Calculated properties

Within HSE06, Tl2CdGeTe4 [I-42m] is found to have an energy of formation of -0.34 eV per atom.

Within G0W0 from PBEsol, tetragonal Nb1 O6 Ti2 [P4_2/mnm] (start: PBEsol) is found to have a quasiparticle weight Z at the Fermi level by G0W0 from PBEsol of 0.549, a narrowing of the bands at the Fermi level by G0W0 from PBEsol of 6 % and an occupied bandwidth by G0W0 from PBEsol of 0.24 eV.

orthorhombic Bi2 Sc3 Se1 [Fddd] was studied in r²SCAN, where its root-mean-square Fermi velocity equals 4.57 10⁵ m/s, its plasma frequency along a equals 3.09 eV, its plasma frequency along b equals 3.18 eV and its plasma frequency along c equals 2.87 eV.

Within AMSET without the carriers' screening of phonons (r2SCAN's bands fitted to HSE06's, with spin-orbit coupling), Cu2AlBS4 [I-4] is found to have a share of polar phonons in the pure crystal's scattering of electrons at 900 K of 94 %, a ratio of the best axis's peak power factor with electrons at 900 K by AMSET to the worst axis's at that doping of 1.7, a peak power factor with electrons at 900 K by AMSET along the best axis of 32.6 μW/(cm K²), a conductivity with 10¹⁹ electrons per cm³ at 900 K by AMSET of 47 S/cm and a mobility with 10¹⁹ electrons per cm³ at 900 K by AMSET of 29 cm²/(V s).

Within r²SCAN, AgZnInTe3 [I-42d] (temperature: 300) is found to have a lattice thermal conductivity in its best direction at 300 K by the Boltzmann equation in r2SCAN of 2.39 W/(m K), a mean lattice thermal conductivity with one isotope of each element at 300 K by the Boltzmann equation in r2SCAN of 2.25 W/(m K), a share of the heat-carrying phonons' scattering that is by four-phonon collisions at 300 K by the Boltzmann equation in r2SCAN of 22.9 %, a free path beyond which half of the heat is carried at 300 K by the Boltzmann equation in r2SCAN of 112.9 nm, a lattice thermal conductivity along a at 300 K by the Boltzmann equation in r2SCAN of 2.39 W/(m K) and a lattice thermal conductivity along b at 300 K by the Boltzmann equation in r2SCAN of 2.39 W/(m K).

Within r²SCAN, cubic Ca6 Mg2 N1 [Fm-3m] is found to have a density of 1.83 g/cm³, an energy above competing phases of -15 meV/atom, a cohesive energy of 2.66 eV/atom and a states at Fermi level of 0.62 per eV per atom.

Within r²SCAN, sigma-phase Nb2Pt is found to have a share of the positive part of the expansion at 300 K that modes with a negative Grüneisen parameter cancel, by r2SCAN of 0.00 %, a mean linear thermal expansion at 300 K in the full quasi-harmonic approximation by r2SCAN of 7.4 10⁻⁶/K and a thermal stress on silicon for each kelvin (from the expansion by r2SCAN) of 1.78 MPa/K.

cubic Hg1 Li2 Pb1 [F-43m] was studied in r2SCAN+rVV10, where its energy of formation equals -0.29 eV per atom.

Within r²SCAN, tetragonal Fe2 Pd5 [I4/mmm] is found to have a bulk modulus of 179 GPa.

orthorhombic Si1 Sn3 Ti2 [Pmma] was studied in the Boltzmann equation for a metal (r2SCAN, scaled by Ziman's formula, with PBEsol's spin-orbit correction), where its phonon-limited resistivity at 77 K by Ziman's formula in r2SCAN, with any correction for spin-orbit coupling equals 5.11 μΩ cm.

tetragonal Al1 Ca1 O4 Y1 [I4mm] was studied in a fit to the RPA's screening (on r2SCAN's bands), where its inverse range of the screening equals 1.48 Å⁻¹.

The (101) surface of LiSr3Ti5Ta3O21 [Cmc21] was studied in r²SCAN, where its surface energy equals 1.03 J/m².

Within r²SCAN, trigonal Co7 Ni2 [P-31m] is found to have a volume of 10.7 Å³ per atom.

SrLaIr [Pnma] was studied in r²SCAN, where its bulk modulus equals 45 GPa.

Within r²SCAN, Co9S8 [Fm-3m] is found to have a shear modulus of 72 GPa and a Young's modulus of 180 GPa.

Within r²SCAN, orthorhombic Mo3 W1 [Ibam] is found to have a net moment of 0.00 μB per atom.

Within r2SCAN+rVV10, the (011) surface of orthorhombic PdGe is found to have a work function of 4.73 eV.

Within r²SCAN, orthorhombic Bi2 La3 Te1 [Immm] is found to have a volume of 36.0 Å³ per atom.

The (103) surface of tetragonal Ag1 B1 O4 Zn2 [I-42m] was studied in r²SCAN, where its surface energy equals 0.95 J/m².

Within at 0 K, r2SCAN, rhombohedral Cd4 Se5 Zn1 [R3m] is found to have a largest clamped Pockels coefficient r of 4.93 pm/V, a clamped n³r over the permittivity along the field in the best direction of 8.40 pm/V and a largest clamped n³r of 83.6 pm/V.

Within r2SCAN+rVV10, with independent particles, rhombohedral Bi16 Te3 [R-3m] is found to have a film's extinction coefficient k at 248 nm of 1.75 and a film's refractive index n at 248 nm of 0.84.

Within AMSET without the carriers' screening of phonons (r2SCAN's bands fitted to HSE06's, with spin-orbit coupling), tetragonal Se1 Te1 Zn2 [I-42d] is found to have a share of polar phonons in the pure crystal's scattering of holes at 900 K of 93 %, a ratio of the best axis's peak power factor with holes at 900 K by AMSET to the worst axis's at that doping of 1.1, a peak power factor with holes at 900 K by AMSET along the best axis of 16.4 μW/(cm K²), a conductivity with 10¹⁹ holes per cm³ at 900 K by AMSET of 18 S/cm and a mobility with 10¹⁹ holes per cm³ at 900 K by AMSET of 11 cm²/(V s).

Within r2SCAN+rVV10, Ge4SiTe6 [Cc] is found to have a density of 5.21 g/cm³, an energy above competing phases of 144 meV/atom and a cohesive energy of 3.21 eV/atom.

Within r²SCAN, orthorhombic Fe1 Sc3 [Cmcm] is found to have a density of 3.81 g/cm³, an energy above competing phases of 80 meV/atom, a cohesive energy of 4.17 eV/atom and a states at Fermi level of 0.74 per eV per atom.